Task: estimate the TASK result for barium aluminum tantalate (Fm3̄m, #225).
Answer: electron effective mass m* 0.93 mₑ

Task: estimate the v2-sregTM result for Ca₂AgAlS₄ (I4̄2m, #121).
Answer: electron effective mass m* 0.29 mₑ

Task: estimate the r2SCAN result for HgInPS (R3m, #160).
Answer: electron effective mass m* 0.06 mₑ

Q: What does rVV10 give for HfSnPtSe₅S (P1, #1)?
A: The electron effective mass m* is 0.52 mₑ.

Q: What does r2SCAN give for Cs3La3Te5S (Cm) (remark: doubtful)?
A: The electron effective mass m* is 0.73 mₑ.

Q: What does N12 give for MnZn₃Se₄ (P4̄2m, #111)?
A: The electron effective mass m* is 1.49 mₑ.

Task: estimate the r2SCAN result for Ca₂GaSbO₆ (C2/m, #12).
Answer: electron effective mass m* 0.41 mₑ

Task: estimate the HLE16 result for CsLiZnSe₂ (I4̄m2, #119).
Answer: electron effective mass m* 0.34 mₑ

Task: estimate the TASK result for ZnGa2HfN4 (I-42m).
Answer: electron effective mass m* 0.37 mₑ

Q: What does HSE06 give for Ba2CaBi2 (P-3m1)?
A: The electron effective mass m* is 0.11 mₑ.

Task: estimate the mBEEF result for CsRb₂BiF₆ (R3, #146).
Answer: electron effective mass m* 1.65 mₑ

Task: estimate the r2SCAN result for MgCdZnO₃ (P3m1, #156).
Answer: electron effective mass m* 0.23 mₑ

Task: estimate the BEEF-vdW result for In₃Al₃P₅As (P3m1, #156).
Answer: electron effective mass m* 0.14 mₑ

Task: estimate the LDA result for Cs₂KTlF₄ (Cm, #8).
Answer: electron effective mass m* 0.72 mₑ

Q: What does HSE06 give for SrCaMgP2 (Cmc21)?
A: The electron effective mass m* is 0.35 mₑ.

Q: What does r2SCAN give for LiCuAl₂Se₄ (I4̄2m, #121)?
A: The electron effective mass m* is 0.21 mₑ.

Q: What does mBEEF give for BaSr₂CaSe₄ (P2/m, #10) (remark: doubtful)?
A: The electron effective mass m* is 0.44 mₑ.

Task: estimate the r2SCAN result for Ca2SrCl6 (P-62m).
Answer: electron effective mass m* 0.75 mₑ

Q: What does LDA give for aluminium monoxycarbide (R3̄m, #166)?
A: The electron effective mass m* is 0.29 mₑ.

Q: What does PBEsol give for PbZn₃S₂Se₂ (Pm, #6) (remark: doubtful)?
A: The electron effective mass m* is 0.19 mₑ.

Task: estimate the r2SCAN result for MgCd₆Se₅Te₂ (R3m, #160).
Answer: electron effective mass m* 0.11 mₑ

Task: estimate the LDA result for B₄AsP₃ (Cm, #8).
Answer: electron effective mass m* 0.34 mₑ

Q: What does r2SCAN give for ScMoN3 (Ama2)?
A: The electron effective mass m* is 1.00 mₑ.

Q: What does LMBJ give for Rb₂MnI₄ (I4/mmm, #139)?
A: The electron effective mass m* is 1.96 mₑ.